crystal, symmetry, system, theory, remark, result
Cr2MgSe4, Fd-3m, -, r2SCAN meta-GGA, without LO-TO splitting, highest phonon wavenumber at q = 0 (without LO–TO splitting) 296 cm-1
Pt3Sr2O8, R-3m, absolute temperature 600 K, r2SCAN meta-GGA, -, "κL,a 11 W/m·K; κL along b 11 W/m·K; LTC along the c-axis 6.3 W/m·K"
BaLa2Te5O14, C2/c, -, r2SCAN meta-GGA, -, "rms displacement of Ba along the a axis at 298 K 0.130 Å; RMS atomic displacement (Ba, b axis, 298 K) 0.134 Å; r.m.s. amplitude of thermal vibration of Ba along the c-axis at T = 298 K 0.082 Å; rms displacement of La along the a axis at 298 K 0.085 Å; RMS atomic displacement (La, b axis, 298 K) 0.087 Å; r.m.s. amplitude of thermal vibration of La along the c-axis at T = 298 K 0.080 Å"
ZnBeSi2As4, I-4, -, r2SCAN + SOC, -, undoped electrical conductivity over relaxation time at 900 K 0.0032 ×10¹⁸ per Ω m s
Ba2MnHfSe5, Cmc21, at 600 K, r2SCAN+rVV10, -, heat-carrier mean free path (median) 10 nm; median group velocity vg of the heat carriers 1.6 km s⁻¹; median heat-carrier lifetime 5.5 ps
Ca6VN5, P63/mcm, at 300 K, r2SCAN meta-GGA, -, phonon thermal conductivity 3.3 W/m·K; lattice thermal conductivity without isotope scattering 3.3 W/m·K; lattice thermal conductivity at a grain size of 100 nm 2.7 W/m·K; phononic thermal diffusivity 1.7 mm²/s; ρc_v 1.98 MJ/(m³ K); Cv-weighted anharmonic phonon linewidth as % of frequency 3.2
BeGeAsP, Cc, -, r2SCAN meta-GGA, signs depend on the cell's orientation, piezoelectric strain coefficient d31 0.9 pC/N; piezoelectric strain coefficient d32 -0.8 pC/N; piezoelectric strain coefficient d33 0.0 pC/N; piezoelectric strain coefficient d35 -0.1 pC/N
In3AsTeSe2, Cm, -, r2SCAN+rVV10, -, calculated SOC-corrected minimum direct gap 0.68 eV